Calculated properties

rs-AlN with 16.7 cation% In and 16.7 cation% Gd, 0 GPa, Al32In8Gd8N48 quasirandom supercell, single configuration | r2SCAN+rVV10 | mean net Bader charge of Al 2.50 e | mean net Bader charge of Gd 1.91 e | mean net Bader charge of In 1.61 e | mean net Bader charge of N -2.25 e